## tetragonal WO3 [P4/mmm], neutral point defect V_O (site 2 of 2), +2% biaxial (001) strain, 32-atom supercell, O-rich conditions
WC results
remark: doubtful: it includes the strain energy of another functional's geometry
defect formation energy: 3.2 eV

## cubic Zr4C3N [Pm-3m], neutral point defect V_C, 32-site supercell, all Δμ = 0 relative to the elemental phases
MACE-MPA-0 (machine-learned potential) results
defect formation energy: 1.1 eV

## monoclinic Ni3IrSi4 [Pm], neutral point defect Ir_Ni (site 3 of 3), 32-site supercell, all Δμ = 0 relative to the elemental phases
PBEsol results
defect formation energy: -0.4 eV

## hexagonal TaMo2CrN4 [P-6m2], neutral point defect V_Cr, 32-site supercell, all Δμ = 0 relative to the elemental phases
LDA results
remark: doubtful: it includes the strain energy of another functional's geometry
defect formation energy: 2.4 eV

## rhombohedral B2NP [R3m], neutral point defect B_N, 28-site supercell, all Δμ = 0 relative to the elemental phases
PET-OMat-S (machine-learned potential) results
defect formation energy: 2.4 eV

## monoclinic Hf5Nb3N8 [P2/m], neutral point defect Nb_Hf (site 2 of 3), 32-site supercell, all Δμ = 0 relative to the elemental phases
PET-OMat-S (machine-learned potential) results
defect formation energy: 1.5 eV

## HfZrO4 [C2/m], neutral O vacancy (next to 3 Zr), 36-atom cell, from the pure elements
LAK results
remark: doubtful: it includes the strain energy of another functional's geometry
defect formation energy: 6.7 eV

## trigonal Sc2AlN3 [P-3m1], neutral point defect V_Sc (site 3 of 3), 48-site supercell, all Δμ = 0 relative to the elemental phases
PET-OMat-S (machine-learned potential) results
defect formation energy: 9.0 eV

## monoclinic HfTiCl8 [P2], neutral point defect V_Cl (site 4 of 4), 30-site supercell, all Δμ = 0 relative to the elemental phases
MACE-MPA-0+D3(BJ) (machine-learned potential) results
defect formation energy: 2.7 eV

## Pt [Fm-3m], neutral N interstitial, 27-atom cell, from the pure elements
rSCAN results
remark: doubtful: it includes the strain energy of another functional's geometry
defect formation energy: 2.3 eV

## lonsdaleite (C), neutral point defect F_i, 72-site supercell, all Δμ = 0 relative to the elemental phases
r²SCAN+rVV10 results
remark: doubtful: it includes the strain energy of another functional's geometry
defect formation energy: 12.0 eV

## trigonal Ge2Sn [P-3m1], neutral point defect V_Ge (next to 3 Ge and 1 Sn), 24-atom simulation cell, Sn-rich chemical potentials
PET-MAD-S 1.6 (machine-learned potential) results
defect formation energy: 0.5 eV